{"compound": "ZrIr7N16", "space_group": "P1", "method": "r2SCAN", "net magnetization [μ_B/atom]": 0.0}
{"compound": "Ba3Fe10SnO20", "space_group": "C2/m", "method": "r2SCAN", "net magnetization [μ_B/atom]": 0.0}
{"compound": "Sc3AlO", "space_group": "Pm-3m", "method": "r2SCAN", "net magnetization [μ_B/atom]": 0.0}
{"compound": "AgMg2GaTe4", "space_group": "I-42m", "method": "HSE06+D3", "net magnetization [μ_B/atom]": 0.0}
{"compound": "Hg2Mo2TeO9", "space_group": "P21/c", "method": "r2SCAN+rVV10", "net magnetization [μ_B/atom]": 0.0}
{"compound": "Mg3Pd3Zn2", "space_group": "Immm", "method": "r2SCAN", "net magnetization [μ_B/atom]": 0.0}
{"compound": "MnGa7(BF4)8", "space_group": "P1", "method": "r2SCAN", "remark": "the magnetic order is undecided", "net magnetization [μ_B/atom]": 0.1}
{"compound": "Nb2Si", "space_group": "I4/mcm", "method": "r2SCAN+rVV10", "net magnetization [μ_B/atom]": 0.0}
{"compound": "La32SbN31", "space_group": "Pm-3m", "method": "r2SCAN", "net magnetization [μ_B/atom]": 0.0}
{"compound": "Sr2CuSn6", "space_group": "Amm2", "method": "r2SCAN", "net magnetization [μ_B/atom]": 0.0}
{"compound": "Ba5In2Sb6", "space_group": "Pbam", "method": "r2SCAN+rVV10", "net magnetization [μ_B/atom]": 0.0}
{"compound": "CsYHgSe3", "space_group": "Cmcm", "method": "r2SCAN+rVV10", "net magnetization [μ_B/atom]": 0.0}
{"compound": "ordered CuGaTe0.5Se1.5", "space_group": "C2", "method": "HSE06", "net magnetization [μ_B/atom]": 0.0}
{"compound": "Hf2CoCuSn2", "space_group": "P-4m2", "method": "r2SCAN", "net magnetization [μ_B/atom]": 0.0}
{"compound": "Pr2MgPd2", "space_group": "P4/mbm", "method": "r2SCAN", "remark": "4f moments left out", "net magnetization [μ_B/atom]": 0.0}
{"compound": "antiperovskite La3SnN", "method": "r2SCAN", "net magnetization [μ_B/atom]": 0.0}
{"compound": "Pu2Ni2Sn", "space_group": "P4/mbm", "method": "r2SCAN", "net magnetization [μ_B/atom]": 0.0}
{"compound": "stannite-type Cu2MgSnS4", "method": "r2SCAN+rVV10", "net magnetization [μ_B/atom]": 0.0}
{"compound": "V4Mo3Al", "space_group": "P4/mmm", "method": "PBEsol", "net magnetization [μ_B/atom]": 0.0}
{"compound": "Al7W12MoO48", "space_group": "P1", "method": "r2SCAN", "remark": "the magnetic order is undecided", "net magnetization [μ_B/atom]": 0.0}
{"compound": "Ca2Zn15Ga2", "space_group": "R-3m", "method": "r2SCAN", "net magnetization [μ_B/atom]": 0.0}
{"compound": "Sr8Cu8ClF31", "space_group": "Cm", "method": "r2SCAN+U", "remark": "the magnetic order is undecided", "net magnetization [μ_B/atom]": 0.0}
{"compound": "Ni5Sn", "space_group": "C2/m", "method": "r2SCAN", "remark": "the magnetic order is undecided", "net magnetization [μ_B/atom]": 0.3}
{"compound": "Zn3CoFe8O16", "space_group": "P-4m2", "method": "r2SCAN+U", "net magnetization [μ_B/atom]": 0.0}